According to r²SCAN, tetragonal Fe<sub>2</sub>NiAlC (P4/mmm) (remark: doubtful) has a volume of 10.8 A^3/atom.